First-principles data

PBEsol+D3(BJ) predicts that In1 Pb1 (space group #70) has a near-Fermi-level density of states (DOS, window half-width ≈ 0.4 eV) of 0.487 states/eV per atom.
N12 predicts that D022 VNi3 (space group #139) has a near-Fermi-level density of states (DOS, window half-width ≈ 0.4 eV) of 0.839 states/eV per atom.